crystal; space group; theory; result; experimental value
CoScTe; #129; DFT (PBEsol); "density 6.514 g/cm3; mean NN distance 2.658 Å"; -
WRu2Co; P4/mmm; DFT (PBEsol); "density 14.15 g/cm3; mean NN distance 2.640 Å; cell parameter a 3.747 Å; c 3.719 Å; ⟨d⟩ from the W site to its 12 NNs 2.643 Å"; -
SrZnOsO4; I4mm; DFT (PBEsol); "density 7.546 g/cm3; mean NN distance 1.981 Å; cell parameter a 3.779 Å; c 12.55 Å; ⟨d⟩ from the Os site to its 6 NNs 1.947 Å"; -
AuSn2; Fm-3m; DFT (PBEsol); "density 9.687 g/cm3; mean NN distance 2.892 Å; cell parameter a 6.678 Å; ⟨d⟩ from the Sn site to its 4 NNs 2.892 Å"; AuSn2 (ε, orthorhombic, Pbca): density 10.07 g/cm³